First-principles data

When BaBi2B2O7 (R32) is calculated with PBEsol, the mean electronic relative permittivity is 4.463, the long-wavelength refractive index (mean over directions) is 2.113 and the birefringence (extraordinary less ordinary index) is -0.300.
When GaSiGe2C3N (Pm) is calculated with PBEsol, the mean electronic relative permittivity is 7.292 and the long-wavelength refractive index (mean over directions) is 2.700.
We ran PBEsol on the francium scandium indium chloride Fr2ScInCl6 (Fm-3m) and found that its mean electronic relative permittivity is 3.633, its long-wavelength refractive index (mean over directions) is 1.906 and its birefringence (extraordinary less ordinary index) is 0.000.
We ran PBEsol on B1 CsCl and found that its mean electronic relative permittivity is 2.505, its long-wavelength refractive index (mean over directions) is 1.583 and its birefringence (extraordinary less ordinary index) is 0.000. As measured, CsCl (Fm-3m) has a refractive index of 1.534 (at 589 nm, 6-coordinate polymorph). As measured, CsCl (phase not stated) has an electronic permittivity of 2.6 (square of refractive index, labelled sodium D line).
When BiSbSi2O7 (C2) is calculated with PBEsol, the mean electronic relative permittivity is 4.355 and the long-wavelength refractive index (mean over directions) is 2.087.
We ran PBEsol on Mg6TeSe5 (C2/m) and found that its mean electronic relative permittivity is 7.089 and its long-wavelength refractive index (mean over directions) is 2.663.
When ordered Rb0.8K0.2I (I4/mmm) is calculated with N12, the mean electronic relative permittivity is 2.702, the long-wavelength refractive index (mean over directions) is 1.644 and the birefringence (extraordinary less ordinary index) is 0.002.
When the magnesium zinc tin selenide Mg2ZnSnSe4 (I-42m) is calculated with PBEsol, the mean electronic relative permittivity is 7.431 and the long-wavelength refractive index (mean over directions) is 2.726.
We ran r2SCAN+D3(BJ) on Sr2PdTeO6 (C2/m) and found that its mean electronic relative permittivity is 4.490 and its long-wavelength refractive index (mean over directions) is 2.119.
We ran PBEsol on Ir4BiAs3S4 (R3) and found that its mean electronic relative permittivity is 17.20 and its long-wavelength refractive index (mean over directions) is 4.148.
We ran PBEsol on Cu2HPS4 (P1) and found that its mean electronic relative permittivity is 8.787 and its long-wavelength refractive index (mean over directions) is 2.964.
When ordered Mg0.5Cd1.5SnO4 (Pm) is calculated with PBEsol (remark: doubtful), the mean electronic relative permittivity is 4.997 and the long-wavelength refractive index (mean over directions) is 2.236.
We ran PBEsol on the potassium magnesium zirconium sulfide K2MgZrS4 (P2/m) (remark: doubtful) and found that its mean electronic relative permittivity is 5.925 and its long-wavelength refractive index (mean over directions) is 2.434.
We ran AK13 on BeSeO (P213) and found that its mean electronic relative permittivity is 6.990, its long-wavelength refractive index (mean over directions) is 2.644 and its birefringence (extraordinary less ordinary index) is 0.000.
When YGe2NbO6 (Amm2) is calculated with SOGGA, the mean electronic relative permittivity is 4.618 and the long-wavelength refractive index (mean over directions) is 2.149.
We ran N12 on Mg2CdZn2S5 (I-4m2) and found that its mean electronic relative permittivity is 4.797, its long-wavelength refractive index (mean over directions) is 2.190 and its birefringence (extraordinary less ordinary index) is -0.018.
When the potassium sodium yttrium chloride KNa2YCl6 (R-3) is calculated with PBEsol, the mean electronic relative permittivity is 2.571, the long-wavelength refractive index (mean over directions) is 1.604 and the birefringence (extraordinary less ordinary index) is 0.041.
When In2Al2GaP3S3 (Pmm2) is calculated with PBEsol (remark: doubtful), the mean electronic relative permittivity is 7.625 and the long-wavelength refractive index (mean over directions) is 2.761.
When Ca4PoTe3 (Pm-3m) is calculated with GAM, the mean electronic relative permittivity is 6.654, the long-wavelength refractive index (mean over directions) is 2.579 and the birefringence (extraordinary less ordinary index) is 0.000.
When NaPdO6I (P312) is calculated with PBEsol, the mean electronic relative permittivity is 4.989 and the long-wavelength refractive index (mean over directions) is 2.234.
When the strontium tungsten oxide Sr2WO5 (C2) is calculated with PBEsol, the mean electronic relative permittivity is 3.454 and the long-wavelength refractive index (mean over directions) is 1.859.
When ordered Al2SiSe0.5S0.5 (I-4) is calculated with PBEsol, the mean electronic relative permittivity is 10.46 and the long-wavelength refractive index (mean over directions) is 3.234.
We ran PBEsol on Cs3KAg2SbAs (Pm) (remark: doubtful) and found that its mean electronic relative permittivity is 7.225 and its long-wavelength refractive index (mean over directions) is 2.688.
We ran SG4 on the bismuth indium sulfide BiInS3 (Pnma) and found that its mean electronic relative permittivity is 9.232 and its long-wavelength refractive index (mean over directions) is 3.038.